At the HSE06+SOC level, conduction-band electrons in orthorhombic BaYAuTe₂Se (Cmcm) shows a Seebeck coefficient S at T = 900 K and doping concentration 1e+18 cm⁻³ of -593 μV/K, a Seebeck coefficient S at T = 900 K and doping concentration 1e+19 cm⁻³ of -398 μV/K, a Seebeck coefficient S at T = 900 K and doping concentration 1e+20 cm⁻³ of -211 μV/K and a Seebeck coefficient S at T = 900 K and doping concentration 1e+21 cm⁻³ of -75 μV/K.
At the HSE06+SOC level, conduction-band electrons in rhombohedral magnesium indium tantalum oxide Mg₂InTaO₆ (R3) shows a Seebeck coefficient S at T = 900 K and doping concentration 1e+18 cm⁻³ of -748 μV/K, a Seebeck coefficient S at T = 900 K and doping concentration 1e+19 cm⁻³ of -549 μV/K, a Seebeck coefficient S at T = 900 K and doping concentration 1e+20 cm⁻³ of -352 μV/K and a Seebeck coefficient S at T = 900 K and doping concentration 1e+21 cm⁻³ of -164 μV/K.
At the HSE06+SOC level, conduction-band electrons in tetragonal Sn₄GeTe₅ (I4) shows a Seebeck coefficient S at T = 900 K and doping concentration 1e+18 cm⁻³ of 50 μV/K, a Seebeck coefficient S at T = 900 K and doping concentration 1e+19 cm⁻³ of -165 μV/K, a Seebeck coefficient S at T = 900 K and doping concentration 1e+20 cm⁻³ of -243 μV/K and a Seebeck coefficient S at T = 900 K and doping concentration 1e+21 cm⁻³ of -133 μV/K.
According to r²SCAN+SOC, holes in H-LaBO₃ (P2₁/m) has a Seebeck coefficient S at T = 900 K and doping concentration 1e+18 cm⁻³ of 721 μV/K, a Seebeck coefficient S at T = 900 K and doping concentration 1e+19 cm⁻³ of 523 μV/K, a Seebeck coefficient S at T = 900 K and doping concentration 1e+20 cm⁻³ of 326 μV/K and a Seebeck coefficient S at T = 900 K and doping concentration 1e+21 cm⁻³ of 146 μV/K.
At the HSE06+SOC level, electrons in r-BN (R3m) shows a Seebeck coefficient S at T = 900 K and doping concentration 1e+18 cm⁻³ of -703 μV/K, a Seebeck coefficient S at T = 900 K and doping concentration 1e+19 cm⁻³ of -505 μV/K, a Seebeck coefficient S at T = 900 K and doping concentration 1e+20 cm⁻³ of -309 μV/K and a Seebeck coefficient S at T = 900 K and doping concentration 1e+21 cm⁻³ of -137 μV/K.
At the HSE06+SOC level, conduction-band electrons in monoclinic ZnGeN₂ (P2₁/c) shows a Seebeck coefficient S at T = 900 K and doping concentration 1e+18 cm⁻³ of -448 μV/K, a Seebeck coefficient S at T = 900 K and doping concentration 1e+19 cm⁻³ of -255 μV/K and a Seebeck coefficient S at T = 900 K and doping concentration 1e+20 cm⁻³ of -96 μV/K.
At the r²SCAN+SOC level, conduction-band electrons in tetragonal copper tantalum niobium sulfide Cu₆TaNbS₈ (P-4m2) shows a Seebeck coefficient S at T = 900 K and doping concentration 1e+18 cm⁻³ of -735 μV/K, a Seebeck coefficient S at T = 900 K and doping concentration 1e+19 cm⁻³ of -537 μV/K, a Seebeck coefficient S at T = 900 K and doping concentration 1e+20 cm⁻³ of -340 μV/K and a Seebeck coefficient S at T = 900 K and doping concentration 1e+21 cm⁻³ of -147 μV/K.
According to HSE06+SOC, conduction-band electrons in monoclinic Ba₇In₂Se₆F₈ (C2/m) has a Seebeck coefficient S at T = 900 K and doping concentration 1e+18 cm⁻³ of -559 μV/K, a Seebeck coefficient S at T = 900 K and doping concentration 1e+19 cm⁻³ of -362 μV/K and a Seebeck coefficient S at T = 900 K and doping concentration 1e+20 cm⁻³ of -170 μV/K.
According to r²SCAN+SOC, conduction-band electrons in trigonal Th₂N₂S (P-3m1) has a Seebeck coefficient S at T = 900 K and doping concentration 1e+18 cm⁻³ of -618 μV/K, a Seebeck coefficient S at T = 900 K and doping concentration 1e+19 cm⁻³ of -421 μV/K, a Seebeck coefficient S at T = 900 K and doping concentration 1e+20 cm⁻³ of -236 μV/K and a Seebeck coefficient S at T = 900 K and doping concentration 1e+21 cm⁻³ of -113 μV/K.
At the HSE06+SOC level, holes in CaAg6F8 (R-3) (remark: The holes are so heavy that they may hop rather than move in bands, which the calculation assumes) shows a Seebeck coefficient S at T = 900 K and doping concentration 1e+18 cm⁻³ of 865 μV/K, a Seebeck coefficient S at T = 900 K and doping concentration 1e+19 cm⁻³ of 666 μV/K, a Seebeck coefficient S at T = 900 K and doping concentration 1e+20 cm⁻³ of 468 μV/K and a Seebeck coefficient S at T = 900 K and doping concentration 1e+21 cm⁻³ of 269 μV/K.
According to HSE06+SOC, conduction-band electrons in monoclinic Ba₃NF₃ (P2₁/m) has a Seebeck coefficient S at T = 900 K and doping concentration 1e+18 cm⁻³ of -630 μV/K, a Seebeck coefficient S at T = 900 K and doping concentration 1e+19 cm⁻³ of -432 μV/K, a Seebeck coefficient S at T = 900 K and doping concentration 1e+20 cm⁻³ of -237 μV/K and a Seebeck coefficient S at T = 900 K and doping concentration 1e+21 cm⁻³ of -89 μV/K.
According to r²SCAN+SOC, holes in cubic cesium sodium thallium fluoride Cs₂NaTlF₆ (Fm-3m) (remark: The holes are so heavy that they may hop rather than move in bands, which the calculation assumes) has a Seebeck coefficient S at T = 900 K and doping concentration 1e+18 cm⁻³ of 917 μV/K, a Seebeck coefficient S at T = 900 K and doping concentration 1e+19 cm⁻³ of 719 μV/K, a Seebeck coefficient S at T = 900 K and doping concentration 1e+20 cm⁻³ of 520 μV/K and a Seebeck coefficient S at T = 900 K and doping concentration 1e+21 cm⁻³ of 320 μV/K.
According to HSE06+SOC, holes in trigonal HgGeTe (P3m1) has a Seebeck coefficient S at T = 900 K and doping concentration 1e+18 cm⁻³ of -14 μV/K, a Seebeck coefficient S at T = 900 K and doping concentration 1e+19 cm⁻³ of -14 μV/K, a Seebeck coefficient S at T = 900 K and doping concentration 1e+20 cm⁻³ of -14 μV/K and a Seebeck coefficient S at T = 900 K and doping concentration 1e+21 cm⁻³ of -11 μV/K.
At the r²SCAN+SOC level, conduction-band electrons in triclinic gallium aluminum oxide Ga₇AlO₁₂ (P-1) shows a Seebeck coefficient S at T = 900 K and doping concentration 1e+18 cm⁻³ of -476 μV/K, a Seebeck coefficient S at T = 900 K and doping concentration 1e+19 cm⁻³ of -281 μV/K and a Seebeck coefficient S at T = 900 K and doping concentration 1e+20 cm⁻³ of -113 μV/K.
According to r²SCAN+SOC, holes in fluorite-type SrF₂ has a Seebeck coefficient S at T = 900 K and doping concentration 1e+18 cm⁻³ of 978 μV/K, a Seebeck coefficient S at T = 900 K and doping concentration 1e+19 cm⁻³ of 780 μV/K, a Seebeck coefficient S at T = 900 K and doping concentration 1e+20 cm⁻³ of 582 μV/K and a Seebeck coefficient S at T = 900 K and doping concentration 1e+21 cm⁻³ of 384 μV/K.
According to r²SCAN+SOC, holes in tetragonal BaAgTeF (P4/nmm) has a Seebeck coefficient S at T = 900 K and doping concentration 1e+18 cm⁻³ of 614 μV/K, a Seebeck coefficient S at T = 900 K and doping concentration 1e+19 cm⁻³ of 416 μV/K, a Seebeck coefficient S at T = 900 K and doping concentration 1e+20 cm⁻³ of 224 μV/K and a Seebeck coefficient S at T = 900 K and doping concentration 1e+21 cm⁻³ of 91 μV/K.